Computed values

Task: estimate the PBEsol result for Al4PAs3 (R3m) (at 6 GPa).
Answer: cell volume per atom 21 Å3/atom